Simulation summary

rev-vdW-DF2 run on a-SiO₂ with 4.1 surface OH sites per nm², band of the rock of CH3 bonded to N (the 3rd highest in wavenumber of 4 such; one mode per cell) at the reacting site after the step O-H* + O-Hf(C5H5)(NMe2)2* → (O)2Hf(C5H5)(NMe2)* + HNMe2 (earlier: HfCp(NMe2)3 binds at O-H and loses NMe2 as HNMe2), lateral cell size 1.5 nm² (remark: not checked against measurements; one small patch, and a learned potential made the glass; the product may have lower forms) finished: IR intensity per cell with the field normal to the surface = 0.1 km/mol